Simulation summary

compound; space group; method; result
Ge2Sn; I-4m2, No. 119; DFT-r2SCAN; "density 5.458 g/cc; mean distance to the closest neighbouring atom 2.572 Å; lattice parameter a 4.226 Å; unit-cell edge length c 17.98 Å; mean distance between the tin site and the 4 closest atoms 2.630 Å"
Mg-Ni-Ag compound Mg2NiAg; P4/mmm, No. 123; DFT-r2SCAN; "density 5.631 g/cc; mean distance to the closest neighbouring atom 2.693 Å; lattice parameter a 3.077 Å; unit-cell edge length c 6.702 Å; mean distance between the magnesium site and the 13 closest atoms 2.868 Å"
calcium nickel copper silicide (CaNiCuSi); P-6m2, No. 187; DFT-r2SCAN; "density 4.589 g/cc; mean distance to the closest neighbouring atom 2.472 Å; lattice parameter a 4.019 Å; unit-cell edge length c 9.852 Å; mean distance between the calcium site and the 14 closest atoms 3.193 Å"
ZnRuK2C6N6; Fm-3m, No. 225; DFT-HSE06; "density 2.230 g/cc; mean distance to the closest neighbouring atom 1.606 Å; lattice parameter a 10.61 Å; mean distance between the potassium site and the 24 closest atoms 3.796 Å"